Calculated properties

crystal  space group  system  method  remark  result
tetragonal RbSn₂PCl₆  P4/mmm  under biaxial strain of -2.4% in the (100) plane  MACE-MPA-0 (machine-learned potential)  -  energy relative to the unstrained cell 7.633 meV/atom; mean in-plane stress, positive in tension -1.649 GPa
antiperovskite Y₃InC  -  under biaxial strain of +1.2% in the (110) plane  r²SCAN  -  energy relative to the unstrained cell 4.025 meV/atom; mean in-plane stress, positive in tension 2.281 GPa
orthorhombic Ir₂PtCuAl₈  C222  uniaxial strain ε = +1.2% along [001]  MACE-MPA-0 (machine-learned potential)  -  energy relative to the unstrained cell 1.286 meV/atom; uniaxial stress, positive in tension 2.191 GPa
orthorhombic TiSi₂O₆  C222  +2% [100] uniaxial strain, lateral dimensions fixed  GGA-PBEsol  doubtful  energy relative to the unstrained cell 3.176 meV/atom
rhombohedral MnB₂VO₆  R3̄  +2.25% shear deformation between [112̄0] and [11̄00]  MACE-MPA-0 (machine-learned potential)  -  energy relative to the unstrained cell 1.216 meV/atom; shear stress 1.774 GPa
tetragonal Ag₄SbAs  P4mm  uniaxial strain ε = -3% along [100]  PET-OMat-S (machine-learned potential)  -  energy relative to the unstrained cell 1.892 meV/atom; uniaxial stress, positive in tension -0.936 GPa
cubic FeNi₂O₄  Fd3̄m  under biaxial strain of -1.5% in the (001) plane  SevenNet-0 (machine-learned potential)  -  energy relative to the unstrained cell 1.831 meV/atom; mean in-plane stress, positive in tension -1.923 GPa
trigonal InAlP₂  P3m1  +2% (112̄0) biaxial strain, out-of-plane dimension fixed  GFN1-xTB (tight binding)  -  energy relative to the unstrained cell 9.226 meV/atom; mean in-plane stress, positive in tension 2.979 GPa